{"formula": "NaGaAs", "sg": "No. 12", "case": "(001) in-plane biaxial strain of -3%", "xc": "HSE06", "atomic volume [Å3/atom]": 22.7}